Computed values

r²SCAN gives a Ga atom (bonded to 4 O; 2.97 Å from the defect) at interstitial H (charge -1; as H on metal; nearest metals Ga at 1.6 Å, Ga at 2.1 Å, In at 2.9 Å, Ga at 3.0 Å and Ga at 3.0 Å) in a-In-Ga-O (cation ratio In:Ga = 1:5) (remark: such values missed their lab check; a learned potential made the glass; usually not the lowest form at this charge; the sign means little, as η is near 1) a NQCC C_Q for Ga-71 of -10.7 MHz and an EFG tensor asymmetry of 0.97. LAK on r2SCAN geometries gives a Ga atom (bonded to 4 O; 3.91 Å from the defect) at an O vacancy holding one H (charge +1; as H on metal; the missing O was bonded to 2 Ga and 1 Zn; nearest metals Ga at 1.9 Å, Zn at 2.0 Å, Ga at 2.5 Å, Ga at 2.5 Å and Zn at 3.5 Å) in a-Ga-Zn-O (cation ratio Ga:Zn = 2:1) (remark: such values missed their lab check; a learned potential made the glass; includes a lasting rearrangement of the glass) a NQCC C_Q for Ga-71 of -9.5 MHz.